DFT results

SiO<sub>2</sub>(101) (α-cristobalite, 4.9 single silanols/nm²), band of the symmetric C-H stretch of CH3 bonded to N (6 modes per cell) at the reacting site after the step O-H* + HfCp(NMe2)3 → O-Hf(NMe2)3* + CpH, 1.6 nm² supercell; GGA-PBEsol (remark: not checked against measurements; the product may have lower forms); IR band intensity per simulation cell (electric field along the surface normal) 120 km/mol